Computed values

Compound & Space group & Functional & Lowest optical phonon frequency at Γ (imaginary shown as negative) [cm^-1] \\
\hline
cubic NbPtCuAl & F-43m & GGA-PBEsol & 110.0 \\
tetragonal LaAuZnGa2 & I-4m2 & r²SCAN & 36.61 \\